First-principles data

compound, symmetry, method, calculated electronic band gap [eV]
Li₃Mn₂BeP₃, Cm, r2SCAN+rVV10, 0.37